Q: What does MACE-MPA-0 (machine-learned potential) give for CoPt2 [I4_1/amd]?
A: The ΔEf is -0.08 eV/atom.

Task: estimate the HSE06 result for Ag5Pt6 [C2/m].
Answer: N(E) within ~0.4 eV of EF 0.454 states/eV per atom